Computed values

compound	symmetry	theory	remark	energy of formation [eV/atom]
ordered Hf$_{0.5}$Ti$_{0.5}$Pd$_2$O$_6$	No. 12	hybrid DFT (HSE06)	-	-1.29
Hf$_4$NbN$_4$	No. 87	DFT (r2SCAN)	-	-1.66
Ge$_3$Si$_2$C	No. 119	DFT-LDA	doubtful: it includes the strain energy of another functional's geometry	0.40
AgIn2Sn2	I4mm	DFT-LDA	doubtful: it includes the strain energy of another functional's geometry	0.06